DFT results

Q: What does DFT-PBEsol give for a neutral vacancy on the sulfur sublattice (site 3 of 4) in ZnCd2S2Se (#156) (36-atom simulation cell, with respect to the elemental phases)?
A: The energy of formation is 2.86 eV.

Q: What does DFT-PBEsol give for a silver substitutional on rhodium in B2 iron rhodium (substituted fraction x = 1/16)?
A: The DOS near E_F (about ±0.4 eV) is 1.092 states/eV per atom, the spin polarisation near the Fermi level is -64.27 %, the net magnetic moment of the simulation cell (spin only) is 65.24 μ_B and the largest atomic spin magnetic moment is 3.111 μ_B.

Q: What does DFT-r2SCAN give for fct PtCo (remark: doubtful: it includes the strain energy of another functional's geometry)?
A: The E_f is -0.15 eV/atom.

Q: What does r²SCAN+D3(BJ) give for a neutral molybdenum-on-niobium antisite defect (site 1 of 2) in ReMoNb2S8 (#25) (24-atom simulation cell, with respect to the elemental phases)?
A: The energy of formation is 0.55 eV.

Q: What does DFT-PBEsol give for ZnHg2STe2 (#44)?
A: The bulk modulus B_0 is 50 GPa.

Task: estimate the DFT-HSE06 result for Cd6S3Se2Te (#8).
Answer: calculated largest gap near E_F 1.439 eV and calculated HOMO-LUMO gap 1.439 eV

Task: estimate the DFT-PBE result for Ag8Sr3BaAs8 (#139).
Answer: density 6.712 g/cc, mean NN distance 2.831 Å, lattice parameter a 6.278 Å, cell parameter along the c axis 23.39 Å, mean bond length at the Ba site for 16-fold coordination 3.561 Å and mean bond length at the Sr site for 16-fold coordination 3.530 Å

Q: What does DFT-r2SCAN give for the (1 0 0) surface plane of RhLaSi3 (#107) (8.5 Å slab)?
A: The WF is 3.98 eV.

Task: estimate the vdW-DF-C09 result for InAg (#12).
Answer: DOS near E_F (about ±0.2 eV) 0.328 states/eV per atom and average electron speed at the Fermi level 11.94 10⁵ m/s

Task: estimate the DFT-r2SCAN result for a slab cut parallel to the (11-20) plane of ZrHf (approx. thickness 8 Å, Ga instead of the outermost Hf).
Answer: DOS near E_F (about ±0.2 eV) 1.202 states/eV per atom

Q: What does DFT-r2SCAN give for a two-dimensional structure of W3MoS8 (#160) (number of layers: 1)?
A: The VBM depth below vacuum is 5.99 eV.

Q: What does DFT-PBEsol give for Os (P63/mmc)?
A: The lattice parameter a is 2.728 Å, the cell parameter along the c axis is 4.314 Å, the density is 22.72 g/cc, the mean NN distance is 2.671 Å and the shortest interatomic distance is 2.671 Å.
As measured, it has a = 2.74, c = 4.32 Å (hcp, 298 K) and a density of 22570 kg/m³ (at STP).

Task: estimate the DFT-r2SCAN result for the (11-20) surface plane of AlInSb2 (#156) (8.9 Å slab).
Answer: VBM depth below vacuum 5.13 eV

Task: estimate the DFT-PBE result for the (1 0 0) surface plane of cobalt monoaluminide (#59) (9.4 Å slab).
Answer: E_surf 1.94 J/m^2

Q: What does TPSS give for MoWGe2Si2 (#99)?
A: The DOS near E_F (about ±0.4 eV) is 0.182 states/eV per atom.

Task: estimate the DFT-PBEsol result for H4MnO2Cl2 (#12) (remark: not the ground state).
Answer: largest atomic spin magnetic moment 4.357 μ_B

Q: What does DFT-PBEsol give for the (1 0 0) surface plane of MoNb3CN2 (#107) (6.5 Å slab) (remark: doubtful)?
A: The DOS near E_F (about ±0.2 eV) is 0.596 states/eV per atom.

Task: estimate the MACE-MPA-0 (machine-learned potential) result for Ag3CuO2 (#166).
Answer: bulk modulus B_0 64 GPa

Task: estimate the DFT-PBEsol result for Ga4Tl4Se2TeS5 (#6).
Answer: calculated bandgap 0.32 eV

Task: estimate the DFT-PBEsol result for Cd3Nb2Sb4 (#215).
Answer: E_f 0.29 eV/atom

Task: estimate the DFT-PBEsol result for the (11-20) surface of MnCo (P-6m2) (7.3 Å film) (remark: doubtful).
Answer: WF 4.53 eV

Task: estimate the DFT-PBE result for a neutral P vacancy in SrCuP (P63/mmc) (24-atom cell).
Answer: DOS near E_F (about ±0.4 eV) 0.261 states/eV per atom

Task: estimate the DFT-PBEsol result for the (1 0 0) surface plane of TiHfN (#31) (4.7 Å slab).
Answer: E_surf 2.65 J/m^2

Task: estimate the DFT-r2SCAN result for a neutral vacancy on the silicon sublattice in rutile-type silicon dioxide (24-atom supercell).
Answer: largest atomic spin magnetic moment 0.504 μ_B